According to r2SCAN, BaLa5Ga3 (Pnma) has a ρ_calc of 5.76 g/cm³, a decomposition energy (negative if stable) of 66 meV/atom, a cohesive energy per atom of 3.79 eV/atom and a Fermi-level density of states of 0.64 per eV per atom.
At the r2SCAN level, YbZnCl5 (P-1) shows a ρ_calc of 3.12 g/cm³ and a cohesive energy per atom of 3.33 eV/atom.
According to r²SCAN+rVV10, V4SiAs4 (P21/m) has a ρ_calc of 6.48 g/cm³, a decomposition energy (negative if stable) of 82 meV/atom, a cohesive energy per atom of 4.62 eV/atom and a Fermi-level density of states of 0.22 per eV per atom.
According to r2SCAN, YScMnNiIr (C2) has a ρ_calc of 7.98 g/cm³, a decomposition energy (negative if stable) of 59 meV/atom, a cohesive energy per atom of 5.20 eV/atom and a Fermi-level density of states of 0.63 per eV per atom.
According to r2SCAN, Ca2AlOsO6 (P21/c) has a ρ_calc of 6.05 g/cm³, a decomposition energy (negative if stable) of -19 meV/atom and a cohesive energy per atom of 5.92 eV/atom.
In experiments on TiGe2 (TiSi2 type, Fddd), the density is 6.69 g/cm³ (X-ray). According to r2SCAN, C49 titanium digermanide (ISPIN = 1) has a ρ_calc of 6.65 g/cm³, a cohesive energy per atom of 4.55 eV/atom and a Fermi-level density of states of 0.261 per eV per atom.
According to r²SCAN+U, TiIrF5 (P4/m) has a ρ_calc of 4.42 g/cm³, a decomposition energy (negative if stable) of 107 meV/atom and a Fermi-level density of states of 0.08 per eV per atom.
According to r2SCAN, Mn2Pt3S6 (R-3m) has a ρ_calc of 6.13 g/cm³, a decomposition energy (negative if stable) of 107 meV/atom, a cohesive energy per atom of 4.37 eV/atom and a Fermi-level density of states of 0.38 per eV per atom.
At the r²SCAN+rVV10 level, SnSe7 (I4/mmm) shows a ρ_calc of 6.11 g/cm³, a decomposition energy (negative if stable) of 245 meV/atom, a cohesive energy per atom of 2.72 eV/atom and a Fermi-level density of states of 0.52 per eV per atom.
According to r²SCAN+rVV10, Cr2Si (I4/mmm) has a ρ_calc of 6.30 g/cm³, a cohesive energy per atom of 4.19 eV/atom and a Fermi-level density of states of 1.066 per eV per atom.
According to r2SCAN, Ca3NbO5 (P21/c) has a ρ_calc of 4.13 g/cm³, a decomposition energy (negative if stable) of 61 meV/atom and a cohesive energy per atom of 6.10 eV/atom.
According to r2SCAN, Ba6Si (P21/c) has a ρ_calc of 3.64 g/cm³, a cohesive energy per atom of 2.60 eV/atom and a Fermi-level density of states of 0.43 per eV per atom.
According to r²SCAN+U, CsVF5 (Pnma) has a ρ_calc of 3.80 g/cm³ and a decomposition energy (negative if stable) of -39 meV/atom.
At the r2SCAN level, Sr3HfO5 (P2/c) shows a ρ_calc of 6.05 g/cm³, a decomposition energy (negative if stable) of 44 meV/atom and a cohesive energy per atom of 6.19 eV/atom.
At the r2SCAN level, In3Ge2 (Cmcm) shows a ρ_calc of 6.36 g/cm³, a cohesive energy per atom of 2.91 eV/atom and a Fermi-level density of states of 0.27 per eV per atom.
At the r2SCAN level, Ca4SnO5 (P21/c) shows a ρ_calc of 3.77 g/cm³, a decomposition energy (negative if stable) of 82 meV/atom and a cohesive energy per atom of 5.38 eV/atom.
According to r2SCAN, Ti15FeC16 (Im-3m) has a ρ_calc of 5.00 g/cm³, a decomposition energy (negative if stable) of 62 meV/atom, a cohesive energy per atom of 7.01 eV/atom and a Fermi-level density of states of 0.16 per eV per atom.
In experiments on CuI (F-43m), the density is 5.71 g/cm³ (marshite, X-ray density from cell) and the cohesive energy is 2.66 eV per atom (heats of formation). At the r2SCAN level, γ-copper(I) iodide shows a ρ_calc of 5.80 g/cm³, a decomposition energy (negative if stable) of 21 meV/atom and a cohesive energy per atom of 2.77 eV/atom.
At the r2SCAN level, Ti2W3C3 (C2/m) shows a ρ_calc of 12.12 g/cm³, a cohesive energy per atom of 7.50 eV/atom and a Fermi-level density of states of 0.246 per eV per atom.
According to r2SCAN, antiperovskite FeCo3N has a ρ_calc of 7.98 g/cm³, a decomposition energy (negative if stable) of 84 meV/atom, a cohesive energy per atom of 4.73 eV/atom and a Fermi-level density of states of 0.65 per eV per atom.
At the r2SCAN level, Y3Fe4Rh2Si6 (I4/mmm) shows a ρ_calc of 6.01 g/cm³, a cohesive energy per atom of 5.43 eV/atom and a Fermi-level density of states of 0.348 per eV per atom.
According to r2SCAN, LaTaCuSi (C2/m) has a ρ_calc of 8.68 g/cm³, a decomposition energy (negative if stable) of 257 meV/atom, a cohesive energy per atom of 5.38 eV/atom and a Fermi-level density of states of 0.64 per eV per atom.
According to r²SCAN+U+rVV10, Bi2CuCoO6 (P-1) has a ρ_calc of 8.52 g/cm³ and a decomposition energy (negative if stable) of 87 meV/atom.
At the r2SCAN level, Ta12W12Os5Au3 (Im-3) shows a ρ_calc of 18.65 g/cm³, a decomposition energy (negative if stable) of 191 meV/atom, a cohesive energy per atom of 7.62 eV/atom and a Fermi-level density of states of 0.77 per eV per atom.